First-principles data

Within DFT (r2SCAN), the (10-11) surface of calcium titanium oxide (R-3, rhombohedral) (4.4 Å slab) is found to have a computed band gap of 4.0 eV. As measured, CaTiO3 (Pnma) has a band gap of 3.4 eV (n-type).